Simulation summary

- 3C-GaP, P monovacancy neighboring a N atom occupying a P lattice site (V_P–N_P), charge 0, spin 1/2, about C1 symmetry, nucleus: P with 4 Ga at 2.34 to 2.44 Å, 2.44 Å from the atom with the most spin: r2SCAN on HSE06 geometries (remark: this charge is never the stable one; the isotropic part lacks core polarization) isotropic hfcc a(³¹P) 166 MHz, axial hyperfine parameter b of phosphorus-31 (with A∥ = a + 2b) 19.7 MHz
- cubic InP (space group F-43m), In-on-P antisite defect (In_P), charge +2, spin 1, about C3v symmetry, nucleus: P with 4 In at 2.55 to 2.56 Å, 8.15 Å from the atom with the most spin, mean of 3 alike: HSE06 (remark: the ground state is unsure; the isotropic part lacks core polarization) isotropic hfcc a(³¹P) 6.98 MHz, axial hyperfine parameter b of phosphorus-31 (with A∥ = a + 2b) 2.15 MHz
- sinoite (Si2N2O), P atom occupying a Si lattice site neighboring a P atom occupying a Si lattice site (P_Si–P_Si), charge +1, spin 1/2, about C1 symmetry, nucleus: P with 3 N at 1.66 to 1.67 Å, part of the defect and with the most spin: r2SCAN on HSE06 geometries (remark: this charge is never the stable one; the isotropic part lacks core polarization) isotropic hfcc a(³¹P) 3543 MHz, axial hyperfine parameter b of phosphorus-31 (with A∥ = a + 2b) 172 MHz
- hafnon (HfSiO4), P atom occupying a Si lattice site neighboring a B atom occupying a Si lattice site (P_Si–B_Si), charge -1, spin 1/2, about C1 symmetry, nucleus: P with 4 O at 1.60 to 1.68 Å, part of the defect and with the most spin: HSE06 (remark: this charge is never the stable one; the isotropic part lacks core polarization) isotropic hfcc a(³¹P) 2943 MHz, axial hyperfine parameter b of phosphorus-31 (with A∥ = a + 2b) 131 MHz